First-principles data

According to r²SCAN+rVV10, ordered Mg0.5Hg0.5Se [P21/m] has a shortest Hg–Se distance of 2.51 Å and a shortest Mg–Se distance of 2.68 Å.